Simulation summary

* Na2Al2P2S (C2/m): r²SCAN mean distance between the sodium site and the 2 closest atoms 2.828 Å